Calculated properties

* cubic F6NiZr [Fm-3m], Cr replacing Ni (Cr_{Ni}), 1/4 substitution: PBE (remark: doubtful: the moment doesn't fit the electron count, so bands are partly filled on this k-mesh) net spin magnetic moment per cell 9.079 μB, highest spin moment of any atom 2.821 μB
* cubic AlV3 [Pm-3n], Cd replacing Al (Cd_{Al}), 1/8 substitution: TPSS (remark: doubtful) net spin magnetic moment per cell 0.032 μB
* cubic F2Mg [Pa-3], (001) face, film 4.9 angstroms in thickness: HSE06@PBE valence band maximum below the vacuum level 10.1 eV
* rhombohedral ordered HgS0.5Te0.5 [R3m], (11-20) face, film 8.8 angstroms in thickness: r2SCAN+D3(BJ) (remark: doubtful: it includes the strain energy of another functional's geometry) surface formation energy 0.2 J m⁻²